Sc$_4$Pd$_3$Sn [R$\bar{3}$m] / r2SCAN / average Bader charge of Sc 1.55 e / average Bader charge of Pd -1.66 e / average Bader charge of Sn -1.21 e
Sr$_2$CuAu$_2$ [Immm] / r2SCAN / average Bader charge of Sr 1.35 e / average Bader charge of Cu -0.26 e / average Bader charge of Au -1.22 e
Zr2Fe2In [Cmmm] / r2SCAN / NN Fe–Fe separation 2.34 Å / NN Zr–Fe separation 2.70 Å / NN Fe–In separation 2.79 Å
Nb$_2$Se$_8$Br [I422] / r2SCAN+rVV10 / NN Se–Se separation 2.39 Å / NN Nb–Se separation 2.60 Å / NN Se–Br separation 3.12 Å
YSe$_3$ [C2] / r2SCAN+rVV10 / average volume per atom 27 A^3/atom
B2 CaPd / r2SCAN / average volume per atom 22 A^3/atom
scheelite-type PWO / r2SCAN / K/G 2.88 / v$_l$ 3.65 km/s / shear wave velocity 1.78 km/s / average acoustic velocity 2.00 km/s / Θ$_D$ 241 K / minimum lattice thermal conductivity 0.66 W m⁻¹ K⁻¹
Sr6PtAg2 [P21/c] / r2SCAN / NN Sr–Pt separation 2.94 Å / NN Sr–Ag separation 3.27 Å